Calculated properties

SG4 predicts that Hg3MgS2Te2 (space group Pm) ((001)-plane biaxial strain: +1.6%) has a minimum optical phonon frequency ω_min at the Γ point (imaginary modes negative) of 16.10 cm^-1. DFT-PBEsol gives CuNiMg2 (space group P4/mmm) a minimum optical phonon frequency ω_min at the Γ point (imaginary modes negative) of 122.7 cm^-1, a basal-plane resistivity due to electron-phonon scattering at 300 K of 5.655 μΩ cm, an e-ph resistivity at 300 K (I ∥ c) of 6.246 μΩ cm, an electron-phonon coupling constant λ of 0.225 and an electronic MFP λe (T = 300 K) of 15.72 nm. DFT-PBEsol predicts that ScAlN2 (space group C2/m) ((100)-plane biaxial strain: -3%) has a minimum optical phonon frequency ω_min at the Γ point (imaginary modes negative) of 200.5 cm^-1. DFT-r2SCAN predicts that WMo3O12 (space group P1) ((001)-plane biaxial strain: +3%) has a minimum optical phonon frequency ω_min at the Γ point (imaginary modes negative) of 48.48 cm^-1, an orientationally averaged electronic relative permittivity εr,∞ of 5.297 and a static refractive index n(0) averaged over directions of 2.302.